Calculated properties

Al4Pd8La (space group #139)
functional: DFT-r2SCAN
450 nm reflectance: 51 %
550 nm reflectance: 55 %
633 nm reflectance: 59 %
650 nm reflectance: 59 %

Sc3Ni2Ge3 (space group Cmcm)
functional: DFT-r2SCAN
450 nm reflectance: 44 %
550 nm reflectance: 47 %
633 nm reflectance: 48 %
650 nm reflectance: 48 %

In2Ir2Ba (space group #139)
functional: DFT-r2SCAN
450 nm reflectance: 55 %
550 nm reflectance: 55 %
633 nm reflectance: 55 %
650 nm reflectance: 55 %

MgY3 (space group #123)
functional: DFT-r2SCAN
450 nm reflectance: 52 %
550 nm reflectance: 52 %
633 nm reflectance: 52 %
650 nm reflectance: 51 %

Ti6CN (space group #12)
functional: DFT-r2SCAN
450 nm reflectance: 48 %
550 nm reflectance: 49 %
633 nm reflectance: 51 %
650 nm reflectance: 52 %

LaYSc2 (space group Fm-3m)
functional: DFT-r2SCAN
450 nm reflectance: 48 %
550 nm reflectance: 43 %
633 nm reflectance: 48 %
650 nm reflectance: 49 %

Ga2Y6S3 (space group #12)
functional: DFT-r2SCAN
450 nm reflectance: 36 %
550 nm reflectance: 41 %
633 nm reflectance: 45 %
650 nm reflectance: 45 %

W5Nb2Ta (space group #139)
functional: DFT-r2SCAN
450 nm reflectance: 52 %
550 nm reflectance: 52 %
633 nm reflectance: 59 %
650 nm reflectance: 61 %